Computed values

## ScVO3 (R3c, #161)
PBEsol+U results
remark: doubtful: it includes the strain energy of another functional's geometry
alloy formation enthalpy from the R-3c parent compounds V2O3 and Sc2O3: -6.135 meV per atom

## Cs2H2FCl3 (Fmm2), +2.4% uniaxial strain along [100], other dimensions held
PET-OMat-S (machine-learned potential) results
ΔE vs. the undeformed cell: 0.927 meV per atom
uniaxial stress (+ tensile, − compressive): 0.430 GPa

## D03 Fe3Ga
HSE06 results
min. optical phonon freq. at Γ (imag. as negative): 150.0 cm⁻¹

## MgLuNO (Pmma, #51)
PBEsol results
formation enthalpy: -2.17 eV per atom